Computed values

| compound | space group | system | theory | 300 K Seebeck coefficient when doped to 1e+18 carriers per cubic centimeter [μV/K] | 300 K Seebeck coefficient when doped to 1e+19 carriers per cubic centimeter [μV/K] | 300 K Seebeck coefficient when doped to 1e+20 carriers per cubic centimeter [μV/K] |
|---|---|---|---|---|---|---|
| Bi2Mg4O9 | P-3c1, no. 165 | conduction electrons | HSE06 + spin-orbit coupling | -360 | -175 | -54 |